Calculated properties

We ran r²SCAN on CmAsO<sub>4</sub> in I4<sub>1</sub>/a, #88 and found that its mean Bader basin volume (Cm) is 16.4 Å³, its mean Bader basin volume (As) is 7.0 Å³ and its mean Bader basin volume (O) is 13.0 Å³.

We ran r²SCAN on Ba<sub>2</sub>HoSbO<sub>6</sub> in Fm-3m, #225 and found that its highest NQR line (O) is 1.22 MHz.

When C5H6N4O in P21 is calculated with r²SCAN+rVV10, the electron density of states mass is 4.6 m_e, the effective density of conduction states at 300 K is 2.5e+20 per cm³, the distance to the next conduction band is 0.00 eV, the hole mass is 21 m_e, the hole density of states mass is 10 m_e and the effective density of valence states at 300 K is 8.4e+20 per cm³.

When Rb<sub>2</sub>NaInBi<sub>2</sub> in Ibam, #72 is calculated with r²SCAN+rVV10, the band centre from the valence band top (filled shells, Bi 6s) is -10.10 eV, the electrons per atom (filled shells, Bi 6p) is 4.1 and the band centre from the valence band top (filled shells, Bi 6p) is -1.28 eV.

We ran r²SCAN+rVV10 on RhSbBr6 in C2 and found that its hole density of states mass is 2.0 m_e, its effective density of valence states at 300 K is 6.9e+19 per cm³ and its distance to the next valence band is 0.84 eV.

When La<sub>7</sub>Ir<sub>5</sub> in C2/m, #12 is calculated with r²SCAN, the plasma frequency is 2.81 eV, the rms Fermi velocity is 3.80 ×10⁵ m/s, the resistivity times mean free path is 25.7 ×10⁻¹⁶ Ω m², the lowest plasma frequency is 2.61 eV, the highest plasma frequency is 3.13 eV and the resistivity times mean free path along best axis is 21.8 ×10⁻¹⁶ Ω m².

We ran r²SCAN+rVV10 on bismuth(III) telluride (Bi<sub>2</sub>Te<sub>3</sub>) in C2/m, #12 and found that its elastic constant (C11) is 41.4 GPa, its elastic constant (C12) is 7.7 GPa, its elastic constant (C13) is 12.7 GPa, its elastic constant (C22) is 68.0 GPa, its elastic constant (C23) is 22.4 GPa and its elastic constant (C33) is 36.1 GPa.

When Sc4SnN3 in P63/mmc is calculated with r²SCAN, the unscreened plasma energy of free electrons is 3.39 eV, the least unscreened plasma energy over polarisations is 1.59 eV, the lowest plasmon is 13.29 eV, the plasmonic quality −ε1/ε2 at 633 nm is 0.33, the sunlight absorbed by an opaque piece is 49 % and the daylight through a 10 nm film is 48 %.

When Sc<sub>6</sub>Se<sub>2</sub>S<sub>3</sub> in C2/m, #12 is calculated with r²SCAN, the shear modulus is 44.7 GPa, the Young's modulus is 114 GPa, the Poisson ratio is 0.28, the density is 3.99 g/cm³, the hydrostatic bulk modulus is 86.4 GPa and the universal anisotropy index is 0.95.

We ran r²SCAN+rVV10 shifted to the HSE06 gap on Cs2CuCl7 in I4/mmm and found that its computed onset above band gap is 0.00 eV, its onset of direct absorption at 10 per μm is 1.85 eV and its efficiency of an ideal solar cell 0.5 μm thick by direct absorption is 27.1 %.

We ran r²SCAN on MgIn8 in I4/mmm and found that its formation energy is 0.0 eV per atom.

We ran r²SCAN+rVV10 on Ta<sub>2</sub>PtSe<sub>4</sub>S<sub>2</sub> in C2/m, #12 and found that its volume is 22 Å³ per atom.